First-principles data

We ran r²SCAN on wurtzite-structure AlN containing 4.17 at.% beryllium and 4.17 at.% hafnium relative to total cations (zero external stress, single Al₄₄Be₂Hf₂N₄₈ SQS cell, concerted ferroelectric switching via layered hexagonal geometry) (remark: the same calculation in r2SCAN+rVV10 missed its lab check; real films switch at far lower fields) and found that its intrinsic coercive field from the path's steepest slope (forward) is 27.6 MV/cm and its intrinsic coercive field from the path's steepest slope (backward) is 28.0 MV/cm. We ran LDA on Pca2₁ ZrO₂ with 6.25% Ce on the cation sites (biaxially strained (-1%) (111) film, single Zr₃₀Ce₂O₆₄ SQS, coherent polarization reversal, O-crossing path through Pbcm (cation planes traversed)) (remark: the same calculation in r2SCAN+rVV10 missed its lab check; real films switch at far lower fields) and found that its intrinsic coercive field from the path's steepest slope (forward) is 15.1 MV/cm and its intrinsic coercive field from the path's steepest slope (backward) is 14.8 MV/cm. When polar orthorhombic (Pca21) HfO2 with Ti on 9.38% of the cation sites (stress-free, one quasi-random Hf29Ti3O64 cell, uniform polarization reversal with the polar and spacer layers swapping roles) is calculated with r²SCAN (remark: the same calculation in r2SCAN+rVV10 missed its lab check; real films switch at far lower fields), the intrinsic coercive field from the path's steepest slope (forward) is 15.2 MV/cm and the intrinsic coercive field from the path's steepest slope (backward) is 15.1 MV/cm. We ran r²SCAN on Pca2₁ ZrO₂ with 6.25% Ti on the cation sites (-3% biaxially strained (111) film, disorder represented by a single Zr₃₀Ti₂O₆₄ SQS, concerted polarization flip along the tetragonal pathway) (remark: the same calculation in r2SCAN+rVV10 missed its lab check; real films switch at far lower fields) and found that its intrinsic coercive field from the path's steepest slope (forward) is 6.0 MV/cm and its intrinsic coercive field from the path's steepest slope (backward) is 10.4 MV/cm. When Pca2₁ HfO₂ with 6.25% Ti on the cation sites (biaxially strained (+2%) (111) film, single Hf₃₀Ti₂O₆₄ SQS, coherent polarization reversal, O-crossing path through Pbcm (cation planes traversed)) is calculated with LDA (remark: the same calculation in r2SCAN+rVV10 missed its lab check; real films switch at far lower fields), the intrinsic coercive field from the path's steepest slope (forward) is 17.5 MV/cm and the intrinsic coercive field from the path's steepest slope (backward) is 18.9 MV/cm. When polar orthorhombic (Pca21) HfO₂ with La on 3.12% of the cation sites and Ta on 3.12% of the cation sites (σ = 0, one Hf₃₀LaTaO₆₄ SQS supercell, coherent polarization reversal with polar/spacer layer exchange) is calculated with LDA (remark: the same calculation in r2SCAN+rVV10 missed its lab check; another path to the same state is lower; real films switch at far lower fields), the intrinsic coercive field from the path's steepest slope (forward) is 19.0 MV/cm and the intrinsic coercive field from the path's steepest slope (backward) is 19.8 MV/cm. When Gd-doped wurtzite AlN with Gd on 16.7% of cation sites (uniform switching path through layered-hexagonal, (0001) film, ε_biax = +3%, one quasirandom Al₄₀Gd₈N₄₈ cell) is calculated with r²SCAN (remark: the same calculation in r2SCAN+rVV10 missed its lab check; real films switch at far lower fields), the intrinsic coercive field from the path's steepest slope (forward) is 24.1 MV/cm and the intrinsic coercive field from the path's steepest slope (backward) is 23.9 MV/cm. When polar orthorhombic (Pca21) ZrO2 with Ga on 6.25% of the cation sites and Nb on 6.25% of the cation sites (stress-free, one quasi-random Zr28Ga2Nb2O64 cell, uniform polarization reversal through the tetragonal structure) is calculated with r²SCAN (remark: the same calculation in r2SCAN+rVV10 missed its lab check; real films switch at far lower fields), the intrinsic coercive field from the path's steepest slope (forward) is 4.4 MV/cm and the intrinsic coercive field from the path's steepest slope (backward) is 5.3 MV/cm. We ran r²SCAN on polar orthorhombic (Pca21) HfO2 with Y on 6.25% of the cation sites, Ce on 3.12% of the cation sites and compensating vacancies on 1.56% of the O sites (stress-free, one quasi-random Hf29Y2CeO63 cell, uniform polarization reversal with the polar and spacer layers swapping roles) (remark: the same calculation in r2SCAN+rVV10 missed its lab check; another path to the same state is lower; real films switch at far lower fields) and found that its intrinsic coercive field from the path's steepest slope (forward) is 13.0 MV/cm and its intrinsic coercive field from the path's steepest slope (backward) is 10.3 MV/cm. We ran r²SCAN on Y-doped wurtzite Ga₀.₇₅Sc₀.₂₅N with Y on 16.7% of cation sites (zero external stress, single Ga₂₈Sc₁₂Y₈N₄₈ SQS cell, concerted ferroelectric switching via layered hexagonal geometry) (remark: the same calculation in r2SCAN+rVV10 missed its lab check; real films switch at far lower fields) and found that its intrinsic coercive field from the path's steepest slope (forward) is 16.8 MV/cm and its intrinsic coercive field from the path's steepest slope (backward) is 17.9 MV/cm. When polar orthorhombic (Pca21) HfO₂ with Ga on 12.5% of the cation sites and Nb on 12.5% of the cation sites (fully relaxed, one Hf₂₄Ga₄Nb₄O₆₄ SQS, uniform switching through the tetragonal P4_2/nmc structure) is calculated with LDA (remark: the same calculation in r2SCAN+rVV10 missed its lab check; the tetragonal structure is distorted; real films switch at far lower fields), the intrinsic coercive field from the path's steepest slope (forward) is 9.3 MV/cm and the intrinsic coercive field from the path's steepest slope (backward) is 14.2 MV/cm. When orthorhombic Pca2_1 ZrO₂ with Al and Gd on 3.12% and 3.12% of the cation sites and compensating V_O on 1.56% of the O sites (fully relaxed, one Zr₃₀AlGdO₆₃ SQS, uniform switching through the tetragonal P4_2/nmc structure) is calculated with r²SCAN+rVV10 (remark: this method missed its lab check; real films switch at far lower fields), the intrinsic coercive field from the path's steepest slope (forward) is 7.6 MV/cm and the intrinsic coercive field from the path's steepest slope (backward) is 7.1 MV/cm.